Calculated properties

[r²SCAN+U] NiRb3Cs3F8 in R-3m, no. 166: in-plane (ab) electron effective mass = 0.61 m_e, electron effective mass along the c axis = 0.75 m_e
[r²SCAN+rVV10] TaYS4 in C2/c, no. 15: effective electron mass at 10° to the a direction = 0.58 m_e, me* along b = 1.6 m_e, conduction-band effective mass at 10° from the normal to the (001) plane = 1.8 m_e